Within r2SCAN + transition-state theory, an O₂ molecule at an interstitial site in amorphous InGaZnO with an In:Ga:Zn ratio of 1:2:1 (averaged over sites lining the voids) (remark: a learned potential made the glass; not checked against measurements; it may sooner change its charge at most sites; a lower hop is often missed; one hop doesn't show how mobile it is) is found to have a log10 of the lowest-barrier hop rate per second for O₂ migration, charge 0, at 100 °C of -12.2, a log10 of the lowest-barrier hop rate per second for O₂ migration, charge 0, at 250 °C of -5.1 and a log10 of the lowest-barrier hop rate per second for O₂ migration, charge 0, at 400 °C of -1.2. Within DD-PBE0 on HSE06 geometries, the lanthanum–niobium complex (La_Hf–Nb_Hf) in monoclinic hafnium(IV) oxide (charge +1, spin 1/2, about C1 symmetry, nucleus: Hf with 7 O at 2.02 to 2.50 Å, 2.5 Å from the atom with the most spin) is found to have a spin density integrated over the atom's Voronoi cell of -0.013 electrons. Within r2SCAN, wurtzite CdS (P63mc) with Cl on 1.39% of the S sites (2.8×10²⁰ cm⁻³) (periodic array of neutral dopants, at the undoped r2SCAN+rVV10 lattice, no spin-orbit coupling) (remark: the same calculation in HSE06 missed its lab check) is found to have a theoretical change in Eg on adding as many electrons to the undoped host in jellium of -0.008 eV, an upward shift of the absorption onset energy (pristine host, same electron density, uniform neutralising background) of 0.762 eV, an electron optical effective mass (undoped host, same electron concentration, jellium background) of 0.304 m₀ and an intraband plasma frequency of the pure host at equal electron doping with a homogeneous neutralizing background of 1.12 eV. Within PBEsol on r2SCAN geometries, interstitial N (in the electrode's outer plane; nearest its centre are N at 0.0 Å, N at 1.4 Å and Ti at 2.0 Å) in a stack of MIM structure with a monoclinic HfO₂(010) dielectric, TiN(001) electrodes and 7.5 × 10¹⁴ cm⁻² of excess O (remark: atoms' shifts narrowly missed their lab check; one small model of the interface; includes a wider rearrangement of the stack) is found to have a defect-induced initial-state ΔEB(N 1s) for one atom at a distance of 1.4 Å from the defect center of 0.74 eV, a defect-induced ΔEB(Ti 2p) (initial state, one atom 2.0 Å from the defect center, lower of 2 distinct values there) of -0.35 eV, a defect-induced Ti 2p XPS binding energy shift in the initial-state approximation for the one atom of the higher-valued of 2 types located 2.0 Å from the center of the defect of -0.12 eV, a defect-induced initial-state ΔEB(Ti 2p) for one atom at a distance of 2.2 Å from the defect center of -0.36 eV, a defect-induced initial-state ΔEB(N 1s) for one atom at a distance of 2.5 Å from the defect center of -0.10 eV and a defect-induced initial-state ΔEB(Ti 2p) for one atom at a distance of 2.7 Å from the defect center of -0.43 eV.